GaAlF6 in R-3, substitutional Mg impurity at the Ga site (MgGa), in the growth that favours it most by r2SCAN with HSE06 band edges (remark: further charges may be stable) → formation energy at the VBM for charge state 0 0.97 eV
ilmenite-type ZnSnO3 in R-3, O self-interstitial (O_i), in the growth that favours it most by r2SCAN with HSE06 band edges → formation energy at the VBM for charge state +2 1.40 eV